We ran DFT-LDA on InSiO3 in P-31m (-2% uniaxial strain along [1-100]) and found that its hole effective mass mh* harmonically averaged over directions is 0.992 m0. When LiLu2NbO6 in P21/c (+1.6% biaxial strain in the (010) plane) is calculated with DFT (PBEsol) (remark: doubtful), the hole effective mass mh* harmonically averaged over directions is 2.208 m0.